DFT (PBEsol) run on Mg3CTe [Pm-3m], +0.8% biaxial strain in the (001) plane finished: energy relative to the unstrained structure = 1.007 meV per atom, average in-plane normal stress (+ tensile, − compressive) = 1.136 GPa
rigid-ion Morse (force field) run on ZrO2 [P42/nmc], +2% biaxial strain in the (001) plane, other dimensions held (remark: doubtful) finished: energy relative to the unstrained structure = 20.53 meV per atom, average in-plane normal stress (+ tensile, − compressive) = 14.24 GPa
r2SCAN+D3(BJ) run on cubic Li2O [Fm-3m], (001) biaxial strain, ε_∥ = +3.6%, ε_⊥ = 0 finished: energy relative to the unstrained structure = 15.31 meV per atom, average in-plane normal stress (+ tensile, − compressive) = 8.089 GPa
DFT (PBEsol) run on chalcopyrite CdGeAs2, ε_biax = +0.75% in the (001) plane finished: energy relative to the unstrained structure = 0.636 meV per atom, average in-plane normal stress (+ tensile, − compressive) = 0.576 GPa